| Crystal | Symmetry | Case | Method | Remark | Result |
|---|---|---|---|---|---|
| monoclinic InYPb$_2$Ca$_2$Te$_6$ | C2/m | (1 1 0) slab | r²SCAN | - | surface energy σ 0.34 J/m² |
| CoAlGeO5 | P-1 | - | r²SCAN | - | D$_{calc}$ 5.15 g/cm³; energy above the convex hull of competing phases 33 meV/atom; cohesive energy 5.40 eV/atom |
| Lu17HfZr7Al15C32 | Cm | (001) surface | r²SCAN | on the HfAl7 side of (001), C next to Hf, H to C | r2SCAN dissociative adsorption energy of CH$_4$ (adjacent fragments) -0.38 eV |
| orthorhombic Ga$_2$PtMg | Cmcm | (1 1 3) slab | r²SCAN | - | surface energy σ 1.13 J/m² |
| monoclinic CmSb$_{12}$As$_{11}$Te$_{36}$ | Cm | - | HSE06 | - | calculated bandgap energy 0.58 eV |
| monoclinic CaSrLi$_3$PN$_4$ | P2$_1$ | - | an estimate of Ce³⁺'s light (r2SCAN+U ΔSCF and a learned potential's force constants, scaled to measurement) | - | estimated E$_{em}$ (Ce³⁺, 5d→4f) 1.31 eV |
| cubic Mg$_4$As$_2$Te | Fd$\bar{3}$m | (3 1 1) slab | r2SCAN+rVV10 | perhaps lowered by a distortion | surface energy σ 0.78 J/m² |
| CuPt3O4 | Pm-3n | - | r²SCAN | - | modulus of rigidity 43 GPa; elastic modulus 123 GPa |